Computed values

Calculations on hafnium-vacancy-assisted migration of hafnium-site tungsten in polar orthorhombic HfO<sub>2</sub> (q=-2) with HSE yield a migration barrier height along [1 0 0] of 2.96 eV and a highest saddle-point energy for solute jumps of 2.69 eV.

With HSE06 on a learned potential's paths, we obtain for migration of the hafnium vacancy in Hf<sub>3</sub>GeO<sub>8</sub> (#121) (ion charge: 4, path: the easiest) an activation energy for migration of 2.81 eV.

With HSE, we obtain for interstitial sodium diffusion in ordered zinc-blende Si<sub>0.5</sub>Ge<sub>0.5</sub> (q=+1) a migration energy for three-dimensional diffusion of 1.09 eV.

With HSE, we obtain for interstitial fluorine diffusion in hexagonal La<sub>2</sub>O<sub>3</sub> (q=-1) (remark: this method missed its lab check) a migration barrier in the (0 0 1) plane of 0.95 eV.

Calculations on migration of the nickel vacancy in FeNi<sub>3</sub> (#139) (path: the easiest) with r2SCAN on a learned potential's paths yield an activation energy for migration of 1.47 eV.

With HSE, we obtain for interstitial ruthenium diffusion in AlAs (q=+2) (remark: At the highest saddle the closed shell isn't the lowest electronic state; If the spin changes on the way, to 2 unpaired electrons, the barrier in r2SCAN in the smaller cell could be as low as 2.23 eV; If the spin changes on the way, to 4 unpaired electrons, the barrier in r2SCAN could be as low as 2.14 eV; If the spin changes on the way, to 4 unpaired electrons, the barrier in HSE06 could be as low as 2.14 eV) a migration barrier in all three dimensions of 2.45 eV.

With r²SCAN, we obtain for interstitial arsenic diffusion in InP (q=+1) (remark: The lowest form's or the saddle's largest moves, in the smaller cell and then in HSE06, add up to over 0.8 Å, so HSE06's value is less sure) a migration energy for three-dimensional diffusion of 0.69 eV.

With r2SCAN+rVV10 on a learned potential's paths, we obtain for migration of the bismuth vacancy in Bi<sub>2</sub>SeS<sub>2</sub> (#71) (ion charge: 3, path: the easiest) an activation energy for migration of 0.75 eV.